Computed values

| Crystal | System | Theory | Remark | Result |
|---|---|---|---|---|
| hydrolytic cleavage of the silicon–oxygen bond of the SiO$_2$ model compound Si(OSiH$_3$)F$_2$-OSiH$_3$ facilitated by aqueous HF | 3 further explicit waters, etchant at 1 mol/L, a second alternative to the lowest path found, associative path | ωB97M-V/SMD//B3LYP-D4 | this method missed its lab check | Δ‡G at 25 °C (greatest increase from the reactants or any preceding local minimum) 65.1 kJ/mol |
| wurtzite ZnO with Mg on 33.3% of the cation sites | stress-free, one quasi-random Zn32Mg16O48 cell | r2SCAN+rVV10 | - | effective coordination of Zn atoms 4.0; mean interatomic distance from Zn to its bonded neighbors 1.971 Å; effective coordination of Mg atoms 4.0; mean interatomic distance from Mg to its bonded neighbors 1.960 Å; effective coordination of O atoms 4.0; mean interatomic distance from O to its bonded neighbors 1.967 Å |
| gas-phase reaction Ge(NMe2)2(OiPr)2 → Ge(NMe2)2(OiPr) + OiPr | - | CCSD(T)//PBE0-D3(BJ) | not checked against measurements | BDE_298 405.8 kJ/mol |
| inward transport of atomic hydrogen at the Mo$_3$Si (110) facet terminated by silicon | 1.5 H atoms/nm², from its most stable site on the surface to that up to 2.15 Å deep | BEEF-vdW on rescaled rev-vdW-DF2 geometries | not checked against measurements | overall classical barrier height (ZPE excluded) 0.95 eV |
| initially bare α-Al2O3(0001), after adsorbing 5.1 HF per nm² | 1.37 nm² cell | r2SCAN+rVV10 | a rebuilt layer, which a real surface needn't reach | mean Bader charge of added H bonded to 1 O 0.62 e; mean H-O bond distance for added H coordinated to 1 O 0.968 Å |
| pristine W(110) compared with an amorphous Si$_3$N$_4$ surface carrying 4.3 NH$_2$ and 4.3 NH groups per nm² | initial uptake of MoCl5 after the inhibitor (dimethylamino)dimethyl(octyl)silane (100 Pa; a full layer wherever it stays), precursor at 10 Pa | transition-state theory on r2SCAN+rVV10 (no better than guessing on published processes) | this method missed its lab check on sticking probabilities; first steps on ideal surfaces, not a film's selectivity; one patch of a glass that a learned potential made; the slab has a lower form; this approach missed its lab check on selectivity; uptake on Si3N4 may be too high; uptake on W(110) may be too high | log10 of the uptake rate ratio of W(110) to Si$_3$N$_4$ at 250 °C 0.0; log10 of the uptake rate ratio of W(110) to Si$_3$N$_4$ at 400 °C 0.1 |
| zinc blende BAs | hafnium replacing boron (Hf$_\text{B}$), charge +1, Hf relaxed off the site, no free-carrier scattering, 1e20 defects/cm³ | r2SCAN + T-matrix and Boltzmann transport | this method missed its lab check on dopants that give free carriers | k$_L$ (T = 300 K, boundary scattering length 20 nm) 14.8 W/(m·K); k$_L$ (T = 300 K, boundary scattering length 100 nm) 29.6 W/(m·K); k$_L$ (T = 300 K, boundary scattering length 1000 nm) 43.8 W/(m·K) |
| gaseous HfCl3(OMe) | name: trichloro(methoxo)hafnium | ωB97M-V without VV10//ωB97X-D3(BJ) | not checked against measurements | mean static electronic polarizability ⟨α⟩ 14.6 Å^3 |
| Ru(0001) with 1 ML of H in fcc sites | Cl atom (bonded to Al; one of 3 alike) of intact adsorbed AlCl3, coverage 0.99 per nm² | r2SCAN ΔSCF on r2SCAN+rVV10 geometries | its lab check passed, but had no case like this | Cl 2p3/2 BE (vs. E$_F$, one-point calibration to experiment) 197.88 eV |
| non-crystalline Si$_3$N$_4$ with surface concentrations [NH$_2$] = 4.3 nm⁻² and [NH] = 4.3 nm⁻² | etch step (*N)3Si(NH2) + HF(g) + HF(g) → (*N)2SiF(NH2) + *NH + HF(g) (HF breaking the Si-N back bond, with a second HF as the proton's relay), at the Si that starts bonded to N at 1.72, N at 1.75, N at 1.77 and N at 1.77 Å, whose 1.77 Å bond breaks, 1.16 nm² cell | rev-vdW-DF2//r2SCAN+rVV10 | not checked against measurements; its edge-sharing tetrahedra may be unusually reactive; one patch of a glass that a learned potential made; one site of one small amorphous model; the surface is metastable, as it has a lower form | relative energy of the separated products (separated reactants = 0) -1.04 eV |
| amorphous In-Ga-Zn oxide (In:Ga:Zn = 1:2:1) | O atom (neighbours Ga at 1.83 Å (which has 4 O), Ga at 1.87 Å (4 O), Zn at 1.97 Å (4 O); 2.59 Å from the defect) at interstitial H (charge 0; as H on metal; nearest metals Zn at 1.9 Å, Ga at 2.7 Å, Ga at 3.0 Å, Ga at 3.2 Å and Zn at 3.4 Å) | LAK on r2SCAN geometries | a learned potential made the glass; the structure isn't a minimum in HSE06; this form is never the stable one in HSE06 | contact hyperfine parameter for O-17 -34.0 MHz; ¹⁷O hyperfine tensor eigenvalue closest to zero -27.8 MHz; ¹⁷O hyperfine tensor eigenvalue of second-largest magnitude -28.1 MHz; largest-magnitude principal value of the ¹⁷O hyperfine tensor -46.1 MHz |
| Ni(PF$_3$)$_4$/SiH$_2$I$_2$ thermal ALD process for Ni$_2$Si on Ni-terminated δ-Ni$_2$Si(100) (indexed with b < a < c) | doses: 10 Pa for 2 s then 100 Pa for 10 s, with 5 s purges | a mean-field microkinetic model on optB88-vdW//rev-vdW-DF2 (worse than guessing on published processes) | this model missed its lab check; growth from the precursor alone may be false; some by-products' volatility is assumed; saturation is unsure, as dense layers rebuild the surface; self-limited growth, off the film's composition; growth that counts as self-limited may still rise with the dose | net growth per cycle (GPC) of Ni at 400 °C 1.0 atoms/nm²; net growth per cycle (GPC) of Si at 400 °C 2.0 atoms/nm² |